DFT (r2SCAN) predicts that Zn4AgInLa6 (space group I4/mmm) ([001] axis strained uniaxially by -2.4%) has a lattice constant a of 5.413 Å, a lattice constant c of 22.37 Å, a density of 6.678 g/cm³, a mean distance to the nearest neighbour of 3.264 Å, a shortest distance from Ag to its first shell of neighbours of 3.372 Å and a longest distance from Ag to its first shell of neighbours of 3.827 Å.